Simulation summary

compound, case, theory, result
gaseous ZnMe(dmae), name: (2-dimethylaminoethoxo)(methyl)zinc, ωB97X-D3(BJ), Hirshfeld charge on the Zn atom 0.47 e; Hirshfeld charge on the methyl ligand -0.25 e; Hirshfeld charge on the 2-dimethylaminoethoxo ligand -0.22 e
gaseous ZnMe2(PMe3), name: dimethyl(trimethylphosphine)zinc, ωB97X-D3(BJ), Hirshfeld charge on the Zn atom 0.36 e; Hirshfeld charge on each methyl ligand -0.30 e; Hirshfeld charge on the trimethylphosphine ligand 0.23 e